Calculated properties

Boltzmann equation in the hybrid HSE06 predicts that CuCo4InTe8 (space group F-43m) (remark: k-mesh untested) has a lattice thermal conductivity anisotropy ratio κ_max/κ_min at room temperature (BTE, HSE06) of 1.00, a κ_L along the lowest-κ direction at room temperature (HSE06, BTE) of 6.62 W/(m·K) and an orientation-averaged phonon thermal conductivity at room temperature calculated with the HSE06 hybrid functional of 6.62 W/(m·K).

Boltzmann equation in the hybrid HSE06 gives Ti2VO4 (space group Fdd2) (remark: without scattering by spins) a lattice thermal conductivity anisotropy ratio κ_max/κ_min at room temperature (BTE, HSE06) of 1.61, a κ_L along the lowest-κ direction at room temperature (HSE06, BTE) of 7.83 W/(m·K) and an orientation-averaged phonon thermal conductivity at room temperature calculated with the HSE06 hybrid functional of 9.91 W/(m·K).

Boltzmann equation in the hybrid HSE06 predicts that CrVO4-type TiPO4 (space group Cmcm) (remark: without scattering by spins) has a lattice thermal conductivity anisotropy ratio κ_max/κ_min at room temperature (BTE, HSE06) of 1.40, a κ_L along the lowest-κ direction at room temperature (HSE06, BTE) of 13.72 W/(m·K) and a HSE06-BTE ⟨κ_l⟩ at room temperature of 15.83 W/(m·K).

Boltzmann equation in the hybrid HSE06 predicts that Ba3MoN3 (space group P63/m) (remark: without scattering by electrons; metallic, and in good metals electrons carry most of the heat; the lattice part leaves out scattering by electrons, so may be too high) has a lattice thermal conductivity anisotropy ratio κ_max/κ_min at room temperature (BTE, HSE06) of 2.25, a κ_L along the lowest-κ direction at room temperature (HSE06, BTE) of 1.46 W/(m·K) and an orientation-averaged phonon thermal conductivity at room temperature calculated with the HSE06 hybrid functional of 2.07 W/(m·K).

Boltzmann equation in the hybrid HSE06 predicts that Mg6SeS5 (space group C2/m) has a lattice thermal conductivity anisotropy ratio κ_max/κ_min at room temperature (BTE, HSE06) of 1.16, a κ_L along the lowest-κ direction at room temperature (HSE06, BTE) of 5.46 W/(m·K), an avg. phonon linewidth/frequency (300 K, BTE, HSE06) of 1.97 % and an orientation-averaged phonon thermal conductivity at room temperature calculated with the HSE06 hybrid functional of 5.82 W/(m·K).

Boltzmann equation in the hybrid HSE06 gives spinel manganous ferrite (remark: without scattering by spins) a lattice thermal conductivity anisotropy ratio κ_max/κ_min at room temperature (BTE, HSE06) of 1.00, a κ_L along the lowest-κ_L direction (HSE06, 300 K) of 14.88 W/(m·K) and a HSE06-BTE ⟨κ_l⟩ at room temperature of 14.88 W/(m·K).

Boltzmann equation in the hybrid HSE06 predicts that GaSiO3 (space group P-31m) has a lattice thermal conductivity anisotropy ratio κ_max/κ_min at room temperature (BTE, HSE06) of 1.65, a κ_L along the lowest-κ direction at room temperature (HSE06, BTE) of 30.78 W/(m·K), a mean fractional phonon linewidth ⟨Γ/ω⟩ at room temperature from HSE06 of 0.7 % and a HSE06-BTE ⟨κ_l⟩ at room temperature of 44.09 W/(m·K).

Boltzmann equation in the hybrid HSE06 gives Mg2ZnS3 (space group Cc) a lattice thermal conductivity anisotropy ratio κ_max/κ_min at room temperature (BTE, HSE06) of 1.20, a κ_L along the lowest-κ_L direction (HSE06, 300 K) of 11.6 W/(m·K), an avg. phonon linewidth/frequency (300 K, BTE, HSE06) of 0.90 % and a HSE06-BTE ⟨κ_l⟩ at room temperature of 12.79 W/(m·K).

Boltzmann equation in the hybrid HSE06 gives AgNi2TeO6 (space group P1) (remark: without scattering by spins, k-mesh untested) a lattice thermal conductivity anisotropy ratio κ_max/κ_min at room temperature (BTE, HSE06) of 1.70, a κ_L along the lowest-κ direction at room temperature (HSE06, BTE) of 4.10 W/(m·K) and an orientation-averaged phonon thermal conductivity at room temperature calculated with the HSE06 hybrid functional of 5.68 W/(m·K).

Boltzmann equation in the hybrid HSE06 predicts that Mg3SeS2 (space group Cc) has a lattice thermal conductivity anisotropy ratio κ_max/κ_min at room temperature (BTE, HSE06) of 1.22, a κ_L along the lowest-κ direction at room temperature (HSE06, BTE) of 11.68 W/(m·K), a mean fractional phonon linewidth ⟨Γ/ω⟩ at room temperature from HSE06 of 0.7 % and a HSE06-BTE ⟨κ_l⟩ at room temperature of 12.98 W/(m·K).

Boltzmann equation in the hybrid HSE06 predicts that MgMnO3 (space group R-3) (remark: without scattering by spins) has a lattice thermal conductivity anisotropy ratio κ_max/κ_min at room temperature (BTE, HSE06) of 1.40, a κ_L along the lowest-κ direction at room temperature (HSE06, BTE) of 16.74 W/(m·K) and an orientation-averaged phonon thermal conductivity at room temperature calculated with the HSE06 hybrid functional of 21.26 W/(m·K).

Boltzmann equation in the hybrid HSE06 predicts that Na3Cu2FeO6 (space group C2/m) (remark: without scattering by spins) has a lattice thermal conductivity anisotropy ratio κ_max/κ_min at room temperature (BTE, HSE06) of 2.17, a κ_L along the lowest-κ direction at room temperature (HSE06, BTE) of 7.06 W/(m·K), a HSE06-BTE ⟨κ_l⟩ at room temperature of 11.91 W/(m·K) and a HSE06 mean lattice thermal conductivity κ_lat at room temperature including boundary scattering in 50 nm grains of 7.4 W/(m·K).